Computed values

pristine Co(0001), surface Co atom (bonded to 9 Co, and to N of the adsorbate; 0.2 Å above the adsorbate-free surface's top heavy atom) beside intact adsorbed HNMe2, surface coverage 1.19 nm⁻² / PBEsol ΔSCF on r2SCAN+rVV10 geometries (remark: its lab check passed, but had no case like this; about the mean of a spin-split line) / Co 2p3/2 binding energy shift relative to the substrate peak: -0.11 eV